DFT results

orthorhombic W2B3 (tungsten boride) [#44], neutral vacant W site (10-fold site), 25-atom cell by DFT-HSE06 -> electronic density of states near the Fermi level (within about 0.4 eV) 0.182 states/eV per atom
Ga4N3As [Cm] by DFT-PBEsol -> electronic density of states near the Fermi level (within about 0.4 eV) 0.069 states/eV per atom
hexagonal MgNiP (magnesium nickel phosphide) [#194], substitutional S on the P site, 1 in 8 by rVV10 -> electronic density of states near the Fermi level (within about 0.4 eV) 0.445 states/eV per atom
Ag2P2O7 [C2/m] by DFT-r2SCAN -> electronic density of states near the Fermi level (within about 0.4 eV) 0.296 states/eV per atom
tetragonal Ba2MgAu4Ge3 (barium magnesium gold germanide) [#115] by DFT-HSE06 -> electronic density of states near the Fermi level (within about 0.4 eV) 0.358 states/eV per atom
orthorhombic NbMoS2Se2 [#44] by DFT (LDA) -> electronic density of states near the Fermi level (within about 0.4 eV) 0.389 states/eV per atom
hexagonal ZrNbN2 (zirconium niobium nitride) [#186], neutral Zr on the Nb site, 32-atom cell by DFT-HSE06 -> electronic density of states near the Fermi level (within about 0.4 eV) 0.306 states/eV per atom
hexagonal La-Co-Zn compound La6CoZn2 [#189] by DFT-PBEsol -> electronic density of states near the Fermi level (within about 0.4 eV) 1.181 states/eV per atom
tetragonal Y4ScS4 (yttrium scandium sulfide) [#87], substitutional In on the Sc site, 1 in 4 by DFT-PBEsol -> electronic density of states near the Fermi level (within about 0.4 eV) 0.518 states/eV per atom
tetragonal Pt-Sn-Bi compound Pt9Sn2Bi [#123] by DFT-HSE06 -> electronic density of states near the Fermi level (within about 0.4 eV) 0.303 states/eV per atom
orthorhombic Ba-Cu-Al compound BaCu2Al3 [#63], neutral vacant Cu site, 24-atom cell by r²SCAN+SOC -> electronic density of states near the Fermi level (within about 0.4 eV) 0.309 states/eV per atom
Y4BiTe3 [I4/mmm], neutral Y vacancy (next to 1 Bi and 5 Te), 40-atom cell by DFT (LDA) -> electronic density of states near the Fermi level (within about 0.4 eV) 0.500 states/eV per atom
tetragonal Mn3RhN (manganese rhodium nitride) [#115], substitutional Al on the Rh site, 1 in 8 by DFT-PBEsol -> electronic density of states near the Fermi level (within about 0.4 eV) 0.790 states/eV per atom, spin polarisation near the Fermi level -2.79 %, total magnetic moment per cell 0.609 μ_B, max. atomic spin moment m_s 2.288 μ_B
monoclinic Y-Rh-Ga compound Y3Rh8Ga [#8], neutral vacant Rh site (site 1 of 4), 36-atom cell by DFT-PBEsol -> electronic density of states near the Fermi level (within about 0.4 eV) 0.883 states/eV per atom
tetragonal Zr-Mn-Pd compound ZrMn2Pd9 [#123], neutral vacant Mn site, 24-atom cell by DFT-PBEsol -> electronic density of states near the Fermi level (within about 0.4 eV) 0.845 states/eV per atom, spin polarisation near the Fermi level 5.03 %, total magnetic moment per cell 12.11 μ_B, max. atomic spin moment m_s 3.920 μ_B
tetragonal Sr-Au-Bi compound Sr2Au2Bi [#127], substitutional In on the Au site, 1 in 12 by DFT-HSE06 -> electronic density of states near the Fermi level (within about 0.4 eV) 0.432 states/eV per atom